First-principles data

LDA on r2SCAN+rVV10 geometries run on free-standing (110) slab of polar orthorhombic (Pca21) HfO2 with 8 cation layers, polarization along c, H2O adsorbed on both sides, 1 per side per 36 Å² surface cell (remark: the same calculation in r2SCAN+rVV10 missed its lab check) finished: surface energy (mean of both faces, relative to the crystal and free H2O at 0 K) = 0.82 J/m2, energy change from the bare film (per H2O taken up, negative if favorable) = -2.400 eV
one-shot HSE06 on r2SCAN+rVV10 orbitals and geometries run on T-phase (P42/nmc) ZrO2 (112) film with 8 layers of metal ions and vacuum on both sides, indices w.r.t. 3.6×3.6×5.2 Å cell, O swapped for 2 F on both sides, 2× per side per 37 Å² (remark: not checked against measurements) finished: surface energy (mean of both faces, relative to the crystal and free HF and H2O at 0 K) = -0.66 J/m2, energy relative to the bulk monoclinic (P21/c) phase and free HF and H2O at 0 K = -92.4 meV per cation, energy of the crystal that it was cut from relative to the bulk monoclinic (P21/c) phase = 96.6 meV per cation, energy change from the bare film (per O replaced by 2 F, taking up HF and giving off H2O, negative if favorable) = -2.609 eV, change in ionisation energy from the bare film (from the bulk band edge, mean of both faces) = 3.19 eV